{"compound": "Ba2CN2Br2", "space_group": "C2/m", "method": "r²SCAN", "E_f [eV per atom]": -1.73}
{"compound": "CsKNa2S2", "space_group": "P4mm", "method": "PET-OMAD-S+D3(BJ) (machine-learned potential)", "E_f [eV per atom]": -1.23}
{"compound": "Zr2TiO", "space_group": "C2/c", "method": "PBEsol", "E_f [eV per atom]": -1.44}
{"compound": "Cd3Hg2S4Te", "space_group": "R3m", "method": "r²SCAN", "E_f [eV per atom]": -0.54}
{"compound": "In2S2BrI", "space_group": "Cm", "method": "rVV10", "E_f [eV per atom]": -0.78}
{"compound": "K4SiGeSb4", "space_group": "I222", "method": "MS2", "remark": "doubtful: it includes the strain energy of another functional's geometry", "E_f [eV per atom]": -0.30}
{"compound": "HfSn2S5Se", "space_group": "P3m1", "method": "LDA", "remark": "doubtful: it includes the strain energy of another functional's geometry", "E_f [eV per atom]": -0.83}
{"compound": "Pt2AgZn", "space_group": "Pmm2", "method": "r²SCAN", "E_f [eV per atom]": -0.22}